DFT results

According to DFT (PBEsol), the (100) surface of ZrTiO4 in Pmn21 (5.8 Å film) has an ionization energy of 7.5 eV.
According to DFT (PBEsol), a neutral missing arsenic atom (v_As) in Mg2RbAsSe in No. 119 ((001) biaxial strain ε = -1% (indexed on the ordered crystal's axes), 25 atoms per cell) has an average outward breathing displacement of the defect's nearest neighbours of 0.204 Å and a max. displacement of host atoms of 0.832 Å.
At the DFT (PBE) level, the (0001) facet of YLa3 in No. 194 (t_film = 9.0 Å) shows an electron work function of 3.2 eV.
According to RPBE, a neutral Ga vacancy (next to 6 Ga and 6 Ge) in Ga3Ge2 in R-3m (35-atom cell) has a density of states N(E) averaged over approximately E_F ± 0.4 eV of 0.422 states/eV per atom.
At the PET-MAD-S 1.6 (machine-learned potential) level, the (001) facet of lithium aluminium oxide (LiAlO2) in No. 92 (t_film = 9.4 Å) shows a surface energy γ of 1.8 J/m^2.
At the MACE-MPA-0 (machine-learned potential) level, the (010) facet of zinc germanium dinitride (ZnGeN2) in No. 14 (t_film = 9.6 Å) shows a surface energy γ of 1.3 J/m^2.
At the r²SCAN+D3(BJ) level, a chlorine dopant on an oxygen site (Cl_O) in O1-cobalt(IV) oxide (substituted fraction x = 1/18) shows a density of states N(E) averaged over approximately E_F ± 0.4 eV of 0.616 states/eV per atom, a spin polarization near the Fermi level of -78.78 %, a total magnetization of the cell of 8 Bohr magnetons and a max. atomic spin moment m_s of 0.700 Bohr magnetons.
At the r2SCAN meta-GGA level, NiLiP2O7 in No. 5 shows a lattice parameter a of 6.568 Å, a cell length b of 7.896 Å and a unit-cell parameter c of 4.442 Å.
At the r2SCAN meta-GGA level, a neutral Nb vacancy in ZrNbC2 in R-3m (28-atom cell) shows a density of states N(E) averaged over approximately E_F ± 0.4 eV of 0.240 states/eV per atom.
At the DFT (PBE) level, a nitrogen dopant on an oxygen site (N_O) (next to 3 Mg and 3 Zn) in ZnMg2O3 in No. 164 (+3% biaxial strain in the (0001) plane (cubic {111}), 1 in 12 substituted) (remark: doubtful: it includes the strain energy of another functional's geometry) shows an energy of substitution of 5.1 eV.
According to r2SCAN meta-GGA, a 2D form of ordered CrI2.5Br0.5 (remark: doubtful) has an ionization energy of 6.0 eV.
At the HSE06@PBE level, the (001) facet of CaC2-type barium dioxide (t_film = 13.5 Å) shows a calculated E_gap of 4.1 eV.
At the DFT (PBE) level, the (001) facet of rock-salt tin antimonide (t_film = 12.4 Å) (remark: doubtful) shows a density of states N(E) averaged over approximately E_F ± 0.2 eV of 0.536 states/eV per atom.
According to PET-OMat-S (machine-learned potential), a barium dopant on a lanthanum site (Ba_La) in lanthanum zinc titanate (La2ZnTiO6) in No. 148 (substituted fraction x = 1/6) has an energy of substitution of 3.3 eV.
According to DFT-LDA, a film with its surfaces parallel to the (110) planes of HgPd (~11 Å thick, outermost Hg replaced by Zn) has a mean nearest-neighbour distance of 2.680 Å, a thickness between the outermost atoms of 8.086 Å and a distance from a substituted site to the nearest host atom in the film of 2.609 Å.
According to DFT-LDA, a 2D form of CdI2-type stannic selenide (1L nanosheet) has a CBM depth below vacuum of 5.4 eV. When SnSe2 (P-3m1) is measured, the electron affinity is 5.18 eV (n-type).